DFT results

Crystal  Symmetry  Case  Theory  Result  measured
zinc-blende CdSe  -  -  DFT (PBEsol)  G_Hill 15.36 GPa; E_Hill 41.96 GPa; elastic constant C11 63.71 GPa; elastic constant C12 46.26 GPa; elastic constant C44 22.43 GPa  CdSe (F-43m): Young's modulus 53 GPa (film, on GaSb (211)B substrate, nanoindentation); CdSe (P63mc): shear modulus 15.3 GPa
orthorhombic CrMnO4  No. 65  -  MACE-MPA-0 (machine-learned potential)  G_Hill 89.55 GPa; E_Hill 234.7 GPa  -
orthorhombic ZrTi3Si4  No. 26  ordering with Pmc21 symmetry, 40% of pairs unlike  SevenNet-l3i5 (machine-learned potential)  G_Hill 80.20 GPa; E_Hill 203.8 GPa; highest Γ-point phonon frequency of the simulation cell 430.5 cm^-1; configurational energy (P21/m ordering taken as zero) -4.967 meV atom⁻¹; ν_VRH 0.270; speed of sound (longitudinal, polycrystalline) 7.453 km/s  -
In4PAs2Sb  I-42m  -  DFT (PBEsol)  G_Hill 25.87 GPa; E_Hill 66.98 GPa; elastic constant C11 77.26 GPa; elastic constant C12 42.78 GPa; elastic constant C13 43.18 GPa; elastic constant C33 76.08 GPa  -
trigonal TiSiC2  No. 156  -  PET-MAD-S 1.6 (machine-learned potential)  G_Hill 105.9 GPa; E_Hill 266.3 GPa; elastic constant C11 356.5 GPa; elastic constant C12 104.0 GPa; elastic constant C13 86.85 GPa; elastic constant C33 379.9 GPa  -
Mn2Fe5Co  Amm2  -  PET-OMat-S (machine-learned potential)  G_Hill 80.21 GPa; E_Hill 207.0 GPa  -
rhombohedral ScInO3  No. 161  -  MACE-MPA-0+D3(BJ) (machine-learned potential)  G_Hill 73.28 GPa; E_Hill 192.2 GPa; elastic constant C11 283.4 GPa; elastic constant C12 141.7 GPa; elastic constant C13 110.9 GPa; elastic constant C33 242.9 GPa  -
rhombohedral Cd2HfTiO6  No. 146  -  MACE-MPA-0 (machine-learned potential)  G_Hill 40.42 GPa; E_Hill 108.1 GPa; elastic constant C11 209.4 GPa; elastic constant C12 116.7 GPa; elastic constant C13 57.68 GPa; elastic constant C33 150.1 GPa  -